- cubic calcium difluoride, pair made of sodium incorporated on the calcium sublattice and a hydrogen interstitial defect, charge 0, C2v symmetry, local vibrational mode: the 3rd highest of 4, a bend or wag of H across its bonds to F and F: r²SCAN harmonic frequency shift on replacing the defect's hydrogen with deuterium -299.7 cm-1, harmonic frequency ratio r = ω(H)/ω(D) for deuterium substitution of the defect's hydrogen 1.380
- 4H-carborundum, pair made of arsenic incorporated on the silicon sublattice and a nitrogen interstitial defect, 4H polytype, charge +1, C1 symmetry, local vibrational mode: the 4th highest of 4, in a phonon gap: r²SCAN (remark: its lab check passed, but had no case like this) isotopic shift in harmonic frequency on replacing the defect's ¹⁴N with ¹⁵N -3.5 cm-1
- hexagonal lanthanum sesquioxide (P-3m1, No. 164), pair made of aluminum incorporated on the lanthanum sublattice and strontium incorporated on the lanthanum sublattice, charge -1, C1 but nearly Cs symmetry, local vibrational mode: the highest of 4, mainly a stretch of O-Al: r²SCAN (remark: its lab check passed, but had no case like this) Δω_harm (¹⁶O → ¹⁸O at an O site 1.79 Å from the defect Al) -8.6 cm-1
- monoclinic hafnium(IV) oxide (P21/c, No. 14), pair made of silicon incorporated on the hafnium sublattice and tungsten incorporated on the hafnium sublattice, charge 0, C1 symmetry, local vibrational mode: the 2nd highest of 2, mainly a stretch of O-Si: r²SCAN (remark: its lab check passed, but had no case like this; may lie within the host's longitudinal optical band) harmonic vibrational frequency shift on substituting ³⁰Si for the defect's ²⁸Si -6.7 cm-1, Δω_harm (¹⁶O → ¹⁸O at an O site 1.66 Å from the defect Si) -27.1 cm-1
- wurtzite gallium mononitride (P63mc, No. 186), pair made of boron incorporated on the gallium sublattice and lithium incorporated on the gallium sublattice, charge -2, C1 symmetry, local vibrational mode: the 5th highest of 8 found about its light atoms, mainly a stretch of N-B, in a phonon gap: r²SCAN (remark: its lab check passed, but had no case like this; further local modes may be missing) isotopic shift Δν in the harmonic approximation (¹⁰B relative to ¹¹B at the B atom of the defect) 7.9 cm-1, Δω_harm (¹⁴N → ¹⁵N at an N site 1.72 Å from the defect B) -4.0 cm-1
- zinc blende gallium monoarsenide, pair made of a gallium antisite on the arsenic site and silicon incorporated on the arsenic sublattice, charge -1, Cs symmetry, local vibrational mode: the 2nd highest of 3: r²SCAN (remark: the structure may be metastable in r2SCAN; a nearby empty level may soften the modes too much) harmonic vibrational frequency shift on substituting ³⁰Si for the defect's ²⁸Si -9.9 cm-1
- tungstenite (tungsten(IV) sulfide) (P63/mmc, No. 194), pair made of molybdenum incorporated on the tungsten sublattice and a hydrogen interstitial defect, 2H polytype, at the measured lattice, charge -1, Cs symmetry, local vibrational mode: the 2nd highest of 4, a bend or wag of H across its bond to S: r²SCAN harmonic frequency shift on replacing the defect's hydrogen with deuterium -234.9 cm-1, harmonic frequency ratio r = ω(H)/ω(D) for deuterium substitution of the defect's hydrogen 1.395, vibrational isotope shift Δν in the harmonic approximation with one S lying 1.45 Å from the defect's H changed from ³²S to ³⁴S -0.5 cm-1